Computed values

compound & symmetry & system & method & electron work function [eV] \\
\hline
alpha-Sr2VO4 & I4/mmm, no. 139 & (001) surface plane, 12.8 Å thin film & revPBE & 1.29 \\